Q: What does PBEsol give for a sheet of Al3GaIn4S6Se2?
A: The mixing energy relative to isostructural In2Ga2S3Se and In2Al2S3Se sheets is 4.909 meV/atom.